{"formula": "BiInF8", "sg": "C2/m", "case": "(001) surface", "xc": "DD-RSH-CAM, as a correction to r²SCAN+rVV10", "remark": "the crystal distorts in a learned potential", "depth of the valence band maximum below the vacuum level from DD-RSH-CAM [eV]": 15.24, "depth of the DD-RSH-CAM conduction band minimum below the vacuum level [eV]": 5.90}
{"formula": "Ba2AsF", "sg": "P21/c", "case": "(102) surface", "xc": "DD-RSH-CAM, as a correction to r²SCAN+rVV10", "depth of the valence band maximum below the vacuum level from DD-RSH-CAM [eV]": 2.96, "depth of the DD-RSH-CAM conduction band minimum below the vacuum level [eV]": 0.67}
{"formula": "ordered HgIn0.5GaAl0.5S4", "sg": "C2, no. 5", "case": "(10-1)-oriented surface", "xc": "DD-RSH-CAM, as a correction to r²SCAN+rVV10", "depth of the valence band maximum below the vacuum level from DD-RSH-CAM [eV]": 7.76, "depth of the DD-RSH-CAM conduction band minimum below the vacuum level [eV]": 4.53}